{"compound": "PbCuO2", "space_group": "Imma", "method": "r²SCAN+U", "bulk modulus [GPa]": 95}
{"compound": "Th2CaN3F", "space_group": "R-3m", "method": "r²SCAN+rVV10", "density [g/cm³]": 8.32, "energy above competing phases [meV/atom]": 29, "cohesive energy [eV/atom]": 6.64}
{"compound": "KBa3CN5F4", "space_group": "Cmme", "method": "r²SCAN+rVV10", "net magnetic moment [μB per atom]": 0.00}
{"compound": "Ta2WO8", "space_group": "Pma2", "system": "elements: metals", "method": "r²SCAN", "energy of the cheapest swap of two unlike atoms [eV]": 0.00}
{"compound": "Ti-Cu-Au compound Ti4CuAu3", "space_group": "Pmm2", "system": "neutral vacant Cu site, at the Cu-rich extreme", "method": "r²SCAN", "formation energy [eV]": 1.65}
{"compound": "potassium magnesium germanide K2MgGe", "space_group": "Cmcm", "method": "r²SCAN", "net magnetic moment [μB per atom]": 0.00}
{"compound": "sodium titanium nitride NaTi2N3", "space_group": "Cmc21", "system": "(111)-oriented surface", "method": "r²SCAN", "surface energy [J/m²]": 1.67}
{"compound": "Hf3SnO8", "space_group": "P-1", "method": "r²SCAN", "electronic permittivity": 4.49, "lowest optical vibration at Γ [cm⁻¹]": 81, "highest vibration at Γ, with the longitudinal shift [cm⁻¹]": 791}
{"compound": "Hf3O3N2", "space_group": "Cmcm", "method": "r²SCAN", "bulk modulus [GPa]": 194}
{"compound": "W-Os-Ir compound WOs3Ir3", "space_group": "P63/m", "system": "(12-30)-oriented surface", "method": "r²SCAN", "work function [eV]": 5.11}
{"compound": "Ba-Pd-Ga compound BaPdGa6", "space_group": "P4/mmm", "system": "(201)-oriented surface", "method": "r²SCAN+rVV10", "surface energy [J/m²]": 1.06}
{"compound": "zirconium copper germanide ZrCuGe", "space_group": "Pnma", "method": "r²SCAN", "formation energy [eV per atom]": -0.64}
{"compound": "SrMgTaN3", "space_group": "Cmcm", "method": "r²SCAN, with faces that a learned potential relaxed and DFT didn't", "formation energy of a 5 nm particle, from slabs that a learned potential relaxed and DFT didn't [eV per atom]": -1.179}
{"compound": "CdIn3GeN5", "space_group": "P21", "method": "r²SCAN", "shear modulus [GPa]": 62, "Young's modulus [GPa]": 163}
{"compound": "yttrium magnesium zirconium nitride YMgZr3N5", "space_group": "C2/m", "method": "GGA-PBEsol", "formation energy [eV per atom]": -1.72}
{"compound": "lithium lanthanum silver telluride LiLa2AgTe4", "space_group": "P-4", "system": "neutral vacant Te site", "method": "r²SCAN+rVV10", "change of the net moment by a vacancy [μB]": 0.00}